Simulation summary

W₃Ru₄Ti [I4/mmm, #139], fixed Nb₃Ru₄Ti cell by r2SCAN+rVV10+SOC → theoretical E_gap 0.00 eV
Pd₉AgBi₂ [P4/mmm, #123], 6 GPa by HSE06 → density of electronic states g(E) within roughly 0.4 eV on either side of the Fermi level 0.371 states/eV per atom
Pt₂Pd₅ [C2/m, #12] by SevenNet-l3i5 (machine-learned potential) (remark: without LO-TO splitting) → ω_max(Γ) 179 cm⁻¹
CdCu2ZnO4 [Cmmm] by LDA → cell volume per atom 9.9 Å³/atom
CF-type CaAl₂O₄, (001) in-plane biaxial strain of +3% by rigid-ion Morse (force field) → strain energy 17.67 meV atom⁻¹, average in-plane stress (tensile positive) 9.539 GPa
Ga₂AlP₃ [Cm, #8], (010) plane strained biaxially by +2%, remaining dimensions unchanged by PBE0@PBE → theoretical E_gap 2.72 eV
NiZnC₆N₆ [Fm3̄m, #225] by r2SCAN → directionally averaged hole effective mass (harmonic mean) 1.200 m0
Y₆In₃O₂ [I4/mmm, #139] by rMS-RPBEl → E_form -1.32 eV atom⁻¹
SnTaVS₆ [P312, #149] by TM → magnetic moment per atom 0.14 μB per atom
TiFe₂Ga₅ [I4/mmm, #139] by r2SCAN → mass per unit volume 7.462 g cm⁻³, mean nearest-neighbour (NN) spacing 2.630 Å, cell length a 3.787 Å, lattice parameter c 15.77 Å, mean distance d_avg of the 12 nearest atoms from the Fe site 2.644 Å
Zr₄Cu₄Si₃Ge [Pm, #6] by HSE06 → cell volume per atom 15.7 Å³/atom
Ga₄Al₄Se₇S [P3m1, #156] by B3PW91 → theoretical E_gap 2.35 eV